Calculated properties

| crystal | case | theory | ¹⁴N NQCC [MHz] | atomic spin population (Voronoi partitioning) [electrons] |
|---|---|---|---|---|
| AlN (aluminum nitride) | complex formed by a substitutional magnesium impurity at the aluminum site and a substitutional sulfur impurity at the nitrogen site, charge +1, spin 1/2, about Cs symmetry, nucleus: N with 4 Al at 1.86 to 1.90 Å, 2.96 Å from the atom with the most spin, mean of 2 alike | r2SCAN on HSE06 geometries | -0.08 | 0.032 |